Simulation summary

Q: What does r²SCAN give for interstitial Br in CuAl2 [I4/mcm] (most stable site, Br next to 4 Al and 4 Cu, host Al displaced off the lattice sites)?
A: The shortest Br-Al distance is 2.44 Å, the shortest Br-Cu distance is 3.13 Å and the distance of Br from the nearest ideal Al site (a vacated one) is 1.81 Å.